Compound  Symmetry  Case  Method  Remark  Result
RbNb3O9  C2/m  -  HSE06  -  computed minimum vertical gap between the valence and conduction bands 3.64 eV; computed SOC-corrected band gap 3.62 eV; mass density 4.33 g/cm³; E_compound − E_competing phases 74 meV/atom
NbTa10MnCa8Tl4O39  P1  -  r²SCAN+U  the magnetic order is undecided  largest site-resolved magnetic moment 3.24 Bohr magnetons; spontaneous magnetization 0.05 T; energy of the lowest non-ferromagnetic order relative to the ferromagnetic state 0.0 meV per magnetic atom
BaSrSn2S4  Pc  -  r²SCAN+rVV10  -  net magnetic moment μ 0.00 μB per atom
SrSi3O7  P21  -  HSE06  -  net magnetic moment μ 0.00 μB per atom
rubidium oxide  R-3m  -  HSE06+D3  -  computed electronic band gap 1.50 eV
Be2ZnMgTe4  C2221  -  HSE06  -  computed minimum vertical gap between the valence and conduction bands 2.69 eV
Al2LiAsS2  I-4m2  (001) surface plane  r²SCAN+rVV10  -  ionization potential (IP) 4.04 eV
strontium peroxide  I4/mmm  -  a fit to the RPA's screening (on r²SCAN's bands)  -  inverse screening length 1.46 Å⁻¹
Cs6AgI5  P-3m1  -  r²SCAN+rVV10  -  mass density 4.63 g/cm³; E_compound − E_competing phases 32 meV/atom; E_coh 2.73 eV per atom
NaFeCO6Se  R3  (01-18) surface plane  r²SCAN+U  perhaps lowered by a distortion  surface energy σ 0.38 J/m^2
ScVRu2  P4/mmm  (110) surface  r²SCAN  -  work function φ 3.60 eV
TcTi3AlCo8Si16O51  P1  -  r²SCAN+U+rVV10  -  computed electronic band gap 2.17 eV
Sn2CuPtNaK  P21/c  -  r²SCAN  -  computed electronic band gap 0.00 eV
molybdenum dinitride  P63/mmc  (0001) surface plane  r²SCAN+rVV10  -  work function φ 6.79 eV
InCsO2  I-42d  -  r²SCAN  -  net magnetic moment μ 0.00 μB per atom
GaNi4Si7  P-43m  -  GGA-PBEsol  -  shear modulus of elasticity 63 GPa; E-modulus 166 GPa
MoWSeS3  Pnma  -  r²SCAN  -  bulk modulus B 40 GPa
B15C24N13  P-6  -  HSE06  -  computed minimum vertical gap between the valence and conduction bands 0.99 eV
PtTe4  P2/m  (110) surface  r²SCAN+rVV10  -  work function φ 4.80 eV
Bi2CuLa  P4/nmm  (103) surface plane  r²SCAN+rVV10  -  surface energy σ 0.90 J/m^2
Mo7WY8O24  P1  -  r²SCAN+U  -  volume per atom 12.4 Å3/atom
RuTiCuO6  Cmmm  (010) surface plane  r²SCAN  -  surface energy σ 0.55 J/m^2
Al6Ti3Ge  Cmmm  -  GGA-PBEsol  -  mass density 4.01 g/cm³; E_compound − E_competing phases 90 meV/atom; density of states at the Fermi energy 0.55 per eV per atom
AgLuS2  R-3m  (0001) surface plane  r²SCAN  -  ionization potential (IP) 4.80 eV